With OFR2, we obtain for orthorhombic OSiSr<sub>3</sub> (Imma, #74) a formation energy per atom of -1.4 eV per atom.

Calculations on rhombohedral Br<sub>6</sub>In<sub>2</sub>NaY (R3, #146) (shear strain of +5.4% between the [0001] and [11-20] directions) with HSE06 hybrid DFT yield a calculated minimum vertical band gap of 4.338 eV, an E<sub>strained</sub> − E<sub>unstrained</sub> of 2.014 meV/atom and a tangential stress of 0.309 GPa.

With r2SCAN meta-GGA, we obtain for tetragonal Ga<sub>2</sub>S<sub>4</sub>Sb (I4/m, #87) (+0.8% isotropic strain within the (001) plane) (remark: without LO-TO splitting) an ω<sub>max</sub>(Γ) of 393 cm^-1.

Calculations on InGa2Al2As5 (R3m) with DFT (PBEsol) yield a hole effective mass (harmonic mean over directions) of 0.119 m_0, a modulus of rigidity (Hill average) of 37.35 GPa, a VRH-averaged elastic modulus E of 94.46 GPa, a second-order elastic constant C<sub>11</sub> of 122.5 GPa and a second-order elastic constant C<sub>12</sub> of 41.20 GPa.

With r2SCAN meta-GGA, we obtain for trigonal Br<sub>6</sub>IrLiRb<sub>2</sub> (P-3m1, #164) a V/N of 31 Å^3/atom.

With HSE06 hybrid DFT, we obtain for cubic F<sub>6</sub>HfMg (Fm-3m, #225) a V/N of 16 Å^3/atom.

With AM05, we obtain for cubic BaBiK (F-43m, #216) (remark: doubtful) a hole effective mass (harmonic mean over directions) of 1.044 m_0.

Calculations on LaRuNi (Imma) with DFT (PBEsol) yield a V/N of 17 Å^3/atom.

With WC, we obtain for hexagonal C<sub>2</sub>MoTa (P-6, #174) a formation energy per atom of 0.0 eV per atom.

Calculations on cubic HfVW<sub>2</sub> (F-43m, #216) (lattice parameters set to NbVW<sub>2</sub> values) with WC yield a calculated energy gap of 0.0 eV.

With HSE06 hybrid DFT, we obtain for tetragonal Zn<sub>2</sub>SnO<sub>4</sub> (zinc orthostannate) (I-42m, #121) a calculated minimum vertical band gap of 2.812 eV.

With HSE06 hybrid DFT, we obtain for trigonal Hf<sub>2</sub>Se<sub>8</sub>SnV (P3m1, #156) a net spin moment of 0.1 μB/atom.